Calculated properties

We ran r2SCAN+rVV10 on C13H12HgN8 in P-1, No. 2 and found that its electrons per atom (filled shells, Hg 5d) is 9.9, its band centre from the valence band top (filled shells, Hg 5d) is -5.52 eV, its electrons per atom (filled shells, C 2p) is 2.8, its band centre from the valence band top (filled shells, C 2p) is -5.22 eV, its electrons per atom (filled shells, N 2p) is 3.3 and its band centre from the valence band top (filled shells, N 2p) is -4.54 eV.
When As2Fe2K in I4/mmm, No. 139 is calculated with DFT-r2SCAN, the field gradient Vzz (As) is 3.95 ×10²¹ V/m², the field gradient's asymmetry (As) is 0.30, the quadrupole coupling size (As) is 29.7 MHz and the highest NQR line (As) is 15.1 MHz.
We ran DFT-r2SCAN on NaO4Pt3 in Pm-3n, No. 223 (remark: metallic, and in good metals electrons carry most of the heat) and found that its bulk over shear modulus is 3.03, its longitudinal sound speed is 5.13 km/s, its transverse sound speed is 2.45 km/s, its mean sound speed is 2.76 km/s, its Debye temperature is 363 K and its minimum lattice thermal conductivity is 1.1 W/(m K).
We ran DFT-r2SCAN on Ba3Ga2Sr2 in C2/m, No. 12 and found that its elastic constant (C44) is 8.1 GPa, its elastic constant (C55) is 7.0 GPa, its elastic constant (C66) is 13.7 GPa, its elastic constant (C15) is -2.3 GPa, its elastic constant (C25) is -0.7 GPa and its elastic constant (C35) is 1.4 GPa.
We ran DFT-r2SCAN on Ba4SrAu4 in C2/m and found that its mean Bader charge (Ba) is 1.08 e, its mean Bader charge (Sr) is 1.39 e and its mean Bader charge (Au) is -1.43 e.
We ran DFT-r2SCAN on MoNb2W in F-43m, No. 216 and found that its states at the Fermi level is 0.58 per eV per atom.
When Ca4N8Ta3Zn in R-3m, No. 166 is calculated with DFT-r2SCAN, the formation energy is -1.27 eV per atom.
When Co2MnNb in P4/mmm, No. 123 is calculated with DFT-r2SCAN, the magnetic moment is 1.48 μB per atom.
We ran DFT-r2SCAN on Zr4Ru5In in P4/mmm and found that its formation energy is -0.63 eV per atom.
When Mn2O6Pu in Pnnm, No. 58 is calculated with r2SCAN+U, the electron effective mass is 0.78 electron masses.
We ran DFT-r2SCAN on CeO6Se2 in P2_1/c, No. 14 and found that its bulk over shear modulus is 1.65, its longitudinal sound speed is 4.02 km/s, its transverse sound speed is 2.33 km/s, its mean sound speed is 2.58 km/s, its Debye temperature is 313 K and its minimum lattice thermal conductivity is 0.80 W/(m K).
We ran DFT-r2SCAN on Ca2RhSrY in P4/mmm, No. 123 and found that its interband ε2 (3 eV) is 6.4 and its interband ε2 (5 eV) is 2.0.